Simulation summary

* Mg2Pt4AlSi3 (space group #115), neutral platinum-on-magnesium antisite (PtMg), 40-site supercell, all Δμ = 0 relative to the elemental phases: HSE06 (remark: doubtful: it includes the strain energy of another functional's geometry) formation energy 0.38 eV
* Sr5O4 (space group #87), tungsten substituting for strontium (WSr) (5-fold site), 1 in every 20 substituted: AM05 (remark: doubtful: the moment doesn't fit the electron count, so bands are partly filled on this k-mesh) calculated gap between filled and empty levels 0.000 eV
* RhSbS3, nickel substituting for rhodium (NiRh) in a sheet, 1 in every 8 substituted: HSE06 (remark: doubtful: the moment doesn't fit the electron count, so bands are partly filled on this k-mesh) calculated widest gap near the Fermi level 0.933 eV, calculated gap between filled and empty levels 0.000 eV, net spin moment of the cell 1.5 μB, largest spin moment on one atom 1.487 μB
* Ta5NbRu6 (space group C2/m), neutral Ru vacancy (next to 2 Nb, 5 Ru and 6 Ta), 24-atom cell, from the pure elements: SevenNet-l3i5 (machine-learned potential) formation energy 1.96 eV
* Sc6S5 (space group #12): r²SCAN volume 18.7 Å³/atom
* Cd5ZnTe6 (space group I222): MN12-SX calculated widest gap near the Fermi level 1.159 eV, calculated gap between filled and empty levels 1.159 eV
* Co8Ni (space group #139), neutral nickel-on-cobalt antisite (NiCo) (next to 10 Co and 2 Ni), supercell of 27 atoms: r²SCAN density of states within about 0.4 eV of the Fermi level 0.858 states/eV per atom, spin polarisation near the Fermi level -67.74 %, net spin moment of the cell 45.92 μB, largest spin moment on one atom 1.966 μB
* (010)-oriented Ca2PdCuAl4 surface (space group #38), slab thickness = 4.2 Å: r2SCAN+SOC (remark: doubtful: it includes the strain energy of another functional's geometry) surface energy 1.22 J/m2